crystal	symmetry	functional	remark	ΔH_mix relative to ScCu (Pm-3m) and ScAl (Pm-3m) [meV atom⁻¹]
AlCuSc₂	P4/mmm	PW91	doubtful: it includes the strain energy of another functional's geometry	24.10